First-principles data

At the r²SCAN level, antifluorite Rh2As shows a mean coefficient of linear thermal expansion at 1000 K of 9.1 ppm/K and a mean coefficient of linear thermal expansion at 1300 K of 9.2 ppm/K. At the r2SCAN+rVV10 level, β-gallium(II) sulfide shows a mean coefficient of linear thermal expansion at 1000 K of 10.3 ppm/K and a mean coefficient of linear thermal expansion at 1300 K of 10.3 ppm/K. At the r²SCAN level, V5S8 (pentavanadium octasulfide) in C2/m, No. 12 shows a mean coefficient of linear thermal expansion at 100 K of 4.9 ppm/K, a mean coefficient of linear thermal expansion at 200 K of 9.2 ppm/K, a mean coefficient of linear thermal expansion at 300 K of 10.7 ppm/K, a mean coefficient of linear thermal expansion at 400 K of 11.3 ppm/K, a mean coefficient of linear thermal expansion at 500 K of 11.6 ppm/K and a mean coefficient of linear thermal expansion at 700 K of 11.9 ppm/K. According to r²SCAN, Bi12NbO20 in I23, No. 197 has a mean coefficient of linear thermal expansion at 100 K of 10.6 ppm/K, a mean coefficient of linear thermal expansion at 200 K of 13.4 ppm/K, a mean coefficient of linear thermal expansion at 300 K of 14.4 ppm/K, a mean coefficient of linear thermal expansion at 400 K of 14.9 ppm/K, a mean coefficient of linear thermal expansion at 500 K of 15.2 ppm/K and a mean coefficient of linear thermal expansion at 700 K of 15.5 ppm/K. According to r²SCAN, SrGd2O4 in Pnma, No. 62 has a mean coefficient of linear thermal expansion at 100 K of 6.6 ppm/K, a mean coefficient of linear thermal expansion at 200 K of 10.1 ppm/K, a mean coefficient of linear thermal expansion at 300 K of 11.5 ppm/K, a mean coefficient of linear thermal expansion at 400 K of 12.0 ppm/K, a mean coefficient of linear thermal expansion at 500 K of 12.3 ppm/K and a mean coefficient of linear thermal expansion at 700 K of 12.6 ppm/K. According to r²SCAN, RuIr3O8 in Immm has a mean coefficient of linear thermal expansion at 100 K of 0.9 ppm/K, a mean coefficient of linear thermal expansion at 200 K of 2.4 ppm/K, a mean coefficient of linear thermal expansion at 300 K of 3.6 ppm/K, a mean coefficient of linear thermal expansion at 400 K of 4.4 ppm/K, a mean coefficient of linear thermal expansion at 500 K of 4.9 ppm/K and a mean coefficient of linear thermal expansion at 700 K of 5.4 ppm/K. According to r²SCAN, monoclinic digallium triselenide has a mean coefficient of linear thermal expansion at 1000 K of 10.6 ppm/K and a mean coefficient of linear thermal expansion at 1300 K of 10.6 ppm/K. At the r2SCAN+rVV10 level, rhombohedral antimony in R-3m, No. 166 shows a mean coefficient of linear thermal expansion at 100 K of 11.0 ppm/K, a mean coefficient of linear thermal expansion at 200 K of 11.8 ppm/K, a mean coefficient of linear thermal expansion at 300 K of 12.0 ppm/K, a mean coefficient of linear thermal expansion at 400 K of 12.0 ppm/K, a mean coefficient of linear thermal expansion at 500 K of 11.9 ppm/K and a mean coefficient of linear thermal expansion at 700 K of 11.9 ppm/K. In experiments on Sb (R-3m), the linear thermal expansion coefficient is 10.8 10⁻⁶/K (rhombohedral, 273 to 373 K). At the r²SCAN level, YCo12B6 in R-3m, No. 166 shows a mean coefficient of linear thermal expansion at 1000 K of 11.4 ppm/K and a mean coefficient of linear thermal expansion at 1300 K of 11.6 ppm/K. At the r²SCAN level, FeB-type hafnium monosilicide shows a mean coefficient of linear thermal expansion at 100 K of 4.1 ppm/K, a mean coefficient of linear thermal expansion at 200 K of 6.5 ppm/K, a mean coefficient of linear thermal expansion at 300 K of 7.4 ppm/K, a mean coefficient of linear thermal expansion at 400 K of 7.8 ppm/K, a mean coefficient of linear thermal expansion at 500 K of 8.1 ppm/K and a mean coefficient of linear thermal expansion at 700 K of 8.3 ppm/K. According to r2SCAN+rVV10, ordered In0.75Al0.25As in P-43m, No. 215 has a mean coefficient of linear thermal expansion at 1000 K of 5.6 ppm/K and a mean coefficient of linear thermal expansion at 1300 K of 5.6 ppm/K. At the r²SCAN level, LaAl4 in I4/mmm, No. 139 shows a mean coefficient of linear thermal expansion at 100 K of 8.9 ppm/K, a mean coefficient of linear thermal expansion at 200 K of 12.8 ppm/K, a mean coefficient of linear thermal expansion at 300 K of 14.1 ppm/K, a mean coefficient of linear thermal expansion at 400 K of 14.7 ppm/K, a mean coefficient of linear thermal expansion at 500 K of 14.9 ppm/K and a mean coefficient of linear thermal expansion at 700 K of 15.2 ppm/K. According to r²SCAN, B2 RhAl in Pm-3m has a mean coefficient of linear thermal expansion at 1000 K of 9.7 ppm/K and a mean coefficient of linear thermal expansion at 1300 K of 9.9 ppm/K. According to r²SCAN, niobium tin carbide MAX phase in P6_3/mmc, No. 194 has a mean coefficient of linear thermal expansion at 100 K of 4.7 ppm/K, a mean coefficient of linear thermal expansion at 200 K of 6.8 ppm/K, a mean coefficient of linear thermal expansion at 300 K of 7.6 ppm/K, a mean coefficient of linear thermal expansion at 400 K of 8.0 ppm/K, a mean coefficient of linear thermal expansion at 500 K of 8.2 ppm/K and a mean coefficient of linear thermal expansion at 700 K of 8.4 ppm/K. In experiments on it, the linear thermal expansion coefficient is 7.8 10⁻⁶/K (211 MAX phase, polycrystal, dilatometry). According to r²SCAN, La2Zr2O7 (lanthanum zirconate) in Fd-3m, No. 227 has a mean coefficient of linear thermal expansion at 100 K of 5.7 ppm/K, a mean coefficient of linear thermal expansion at 200 K of 8.5 ppm/K, a mean coefficient of linear thermal expansion at 300 K of 9.7 ppm/K, a mean coefficient of linear thermal expansion at 400 K of 10.3 ppm/K, a mean coefficient of linear thermal expansion at 500 K of 10.6 ppm/K and a mean coefficient of linear thermal expansion at 700 K of 10.9 ppm/K. In the lab, it shows a linear thermal expansion coefficient of 9.1 10⁻⁶/K (pyrochlore, 303 to 1273 K). According to r2SCAN+rVV10, zinc-blende indium(III) antimonide in F-43m, No. 216 has a mean coefficient of linear thermal expansion at 100 K of 2.7 ppm/K, a mean coefficient of linear thermal expansion at 200 K of 4.6 ppm/K, a mean coefficient of linear thermal expansion at 300 K of 5.0 ppm/K, a mean coefficient of linear thermal expansion at 400 K of 5.2 ppm/K, a mean coefficient of linear thermal expansion at 500 K of 5.2 ppm/K and a mean coefficient of linear thermal expansion at 700 K of 5.3 ppm/K. As measured, it has a linear thermal expansion coefficient of 5.1 10⁻⁶/K (300 K). According to r2SCAN+rVV10, ordered Mg0.125Cd0.875Te in F-43m, No. 216 has a mean coefficient of linear thermal expansion at 100 K of 2.2 ppm/K, a mean coefficient of linear thermal expansion at 200 K of 4.2 ppm/K, a mean coefficient of linear thermal expansion at 300 K of 4.7 ppm/K, a mean coefficient of linear thermal expansion at 400 K of 4.9 ppm/K, a mean coefficient of linear thermal expansion at 500 K of 5.0 ppm/K and a mean coefficient of linear thermal expansion at 700 K of 5.1 ppm/K. According to r²SCAN, ZnAlPSe in R3m has a mean coefficient of linear thermal expansion at 1000 K of 6.8 ppm/K and a mean coefficient of linear thermal expansion at 1300 K of 6.9 ppm/K. At the r²SCAN level, 2H-YCuO2 in P63/mmc shows a mean coefficient of linear thermal expansion at 1000 K of 4.1 ppm/K and a mean coefficient of linear thermal expansion at 1300 K of 4.2 ppm/K. At the r²SCAN level, Sr3Ga3SbSi2O14 in P321 shows a mean coefficient of linear thermal expansion at 1000 K of 8.0 ppm/K and a mean coefficient of linear thermal expansion at 1300 K of 8.1 ppm/K. According to r²SCAN, La2Pd2O5 in P4_2/m, No. 84 has a mean coefficient of linear thermal expansion at 100 K of 4.3 ppm/K, a mean coefficient of linear thermal expansion at 200 K of 7.3 ppm/K, a mean coefficient of linear thermal expansion at 300 K of 8.7 ppm/K, a mean coefficient of linear thermal expansion at 400 K of 9.3 ppm/K, a mean coefficient of linear thermal expansion at 500 K of 9.7 ppm/K and a mean coefficient of linear thermal expansion at 700 K of 10.0 ppm/K. At the r²SCAN level, fluorite-type nickel disilicide shows a mean coefficient of linear thermal expansion at 100 K of 3.7 ppm/K, a mean coefficient of linear thermal expansion at 200 K of 8.2 ppm/K, a mean coefficient of linear thermal expansion at 300 K of 9.9 ppm/K, a mean coefficient of linear thermal expansion at 400 K of 10.6 ppm/K, a mean coefficient of linear thermal expansion at 500 K of 11.0 ppm/K and a mean coefficient of linear thermal expansion at 700 K of 11.3 ppm/K. In experiments on it, the linear thermal expansion coefficient is 12.06 10⁻⁶/K. At the r²SCAN level, Fe3Co3Si2 in R3m shows a mean coefficient of linear thermal expansion at 100 K of 3.4 ppm/K, a mean coefficient of linear thermal expansion at 200 K of 7.1 ppm/K, a mean coefficient of linear thermal expansion at 300 K of 8.4 ppm/K, a mean coefficient of linear thermal expansion at 400 K of 9.0 ppm/K, a mean coefficient of linear thermal expansion at 500 K of 9.3 ppm/K and a mean coefficient of linear thermal expansion at 700 K of 9.6 ppm/K. At the r²SCAN level, Ir3Ge7 in Im-3m, No. 229 shows a mean coefficient of linear thermal expansion at 1000 K of 10.4 ppm/K and a mean coefficient of linear thermal expansion at 1300 K of 10.6 ppm/K. At the r²SCAN level, stannite CCdTS in I-42m, No. 121 shows a mean coefficient of linear thermal expansion at 100 K of 4.4 ppm/K, a mean coefficient of linear thermal expansion at 200 K of 8.3 ppm/K, a mean coefficient of linear thermal expansion at 300 K of 9.5 ppm/K, a mean coefficient of linear thermal expansion at 400 K of 10.0 ppm/K, a mean coefficient of linear thermal expansion at 500 K of 10.3 ppm/K and a mean coefficient of linear thermal expansion at 700 K of 10.5 ppm/K. At the r²SCAN level, Nb3Se4 in P6_3/m, No. 176 shows a mean coefficient of linear thermal expansion at 1000 K of 10.0 ppm/K and a mean coefficient of linear thermal expansion at 1300 K of 10.2 ppm/K. At the r²SCAN level, C40 chromium disilicide in P6_222, No. 180 shows a mean coefficient of linear thermal expansion at 100 K of 2.2 ppm/K, a mean coefficient of linear thermal expansion at 200 K of 5.9 ppm/K, a mean coefficient of linear thermal expansion at 300 K of 7.5 ppm/K, a mean coefficient of linear thermal expansion at 400 K of 8.2 ppm/K, a mean coefficient of linear thermal expansion at 500 K of 8.6 ppm/K and a mean coefficient of linear thermal expansion at 700 K of 8.9 ppm/K. In the lab, it shows a linear thermal expansion coefficient of 13 10⁻⁶/K (hexagonal). At the r²SCAN level, hexagonal lanthanum oxysulfide shows a mean coefficient of linear thermal expansion at 100 K of 5.2 ppm/K, a mean coefficient of linear thermal expansion at 200 K of 8.4 ppm/K, a mean coefficient of linear thermal expansion at 300 K of 9.4 ppm/K, a mean coefficient of linear thermal expansion at 400 K of 9.8 ppm/K, a mean coefficient of linear thermal expansion at 500 K of 10.0 ppm/K and a mean coefficient of linear thermal expansion at 700 K of 10.2 ppm/K. Measurements on it find a linear thermal expansion coefficient of 3 10⁻⁶/K (hexagonal, single crystal, in the basal plane). According to r²SCAN, SrPdIn2 in Cmcm, No. 63 has a mean coefficient of linear thermal expansion at 100 K of 15.2 ppm/K, a mean coefficient of linear thermal expansion at 200 K of 17.5 ppm/K, a mean coefficient of linear thermal expansion at 300 K of 18.0 ppm/K, a mean coefficient of linear thermal expansion at 400 K of 18.2 ppm/K, a mean coefficient of linear thermal expansion at 500 K of 18.3 ppm/K and a mean coefficient of linear thermal expansion at 700 K of 18.4 ppm/K. At the r²SCAN level, BaMgGe in P4/nmm, No. 129 shows a mean coefficient of linear thermal expansion at 1000 K of 16.9 ppm/K. At the r²SCAN level, delta′-dititanium nitride shows a mean coefficient of linear thermal expansion at 100 K of 1.6 ppm/K, a mean coefficient of linear thermal expansion at 200 K of 3.8 ppm/K, a mean coefficient of linear thermal expansion at 300 K of 5.1 ppm/K, a mean coefficient of linear thermal expansion at 400 K of 5.7 ppm/K, a mean coefficient of linear thermal expansion at 500 K of 6.1 ppm/K and a mean coefficient of linear thermal expansion at 700 K of 6.5 ppm/K. At the r²SCAN level, YPd2Si2 in I4/mmm shows a mean coefficient of linear thermal expansion at 100 K of 6.6 ppm/K, a mean coefficient of linear thermal expansion at 200 K of 9.6 ppm/K, a mean coefficient of linear thermal expansion at 300 K of 10.6 ppm/K, a mean coefficient of linear thermal expansion at 400 K of 11.0 ppm/K, a mean coefficient of linear thermal expansion at 500 K of 11.2 ppm/K and a mean coefficient of linear thermal expansion at 700 K of 11.4 ppm/K.